According to PET-OMAD-S (machine-learned potential), Cd2Hg4Se3S3 (space group P1) has a mean atomic volume of 26.8 Å^3/atom.

According to MACE-MPA-0 (machine-learned potential), Y3Sb2Te (space group P-3m1) has a frequency of the lowest Γ-point optical mode (negative values denote imaginary frequencies) of 74.78 cm^-1.

According to HSE06 hybrid DFT, Cs2PdHg2Cl8 (space group C2/m) has a computed smallest direct gap of 3.586 eV.

According to r2SCAN meta-GGA, SnAl2GeP4 (space group Fmm2) has a mean atomic volume of 21.3 Å^3/atom.

At the r2SCAN+rVV10 level, Ti2VMoSe8 (space group Cm) shows a mean atomic volume of 21.3 Å^3/atom.

According to TM, Ta3TiC4 (space group Pm-3m) has a mean atomic volume of 10.8 Å^3/atom.

According to rev-vdW-DF2, Sn4S2OSe3Te2 (space group Pm) (+2.4% biaxial strain in the (001) plane, other dimensions held) has a D(E) averaged from about 0.4 eV below to about 0.4 eV above EF of 0.292 states/eV per atom, a ΔE vs. the undeformed cell of 9.937 meV/atom and a ⟨σ∥⟩ (tension positive) of 2.514 GPa.

According to r2SCAN meta-GGA, Ga2Al2NAs3 (space group P3m1) has a mean atomic volume of 19.5 Å^3/atom.

At the DFT (PBEsol) level, SrPdIn (space group P-62m) shows a mean atomic volume of 24.0 Å^3/atom.

According to HSE06+D3(BJ), C11H20N2Se3 (space group P1) has a computed electronic band gap of 2.74 eV.

According to DFT-LDA, arsenopyrite-type IrN2 (+0.5% uniaxial strain along [010]) has a computed smallest direct gap of 0.925 eV.

According to PET-OMat-S (machine-learned potential), Co2CuNi2Al5 (space group Amm2) has a bulk modulus B0 of 155 GPa.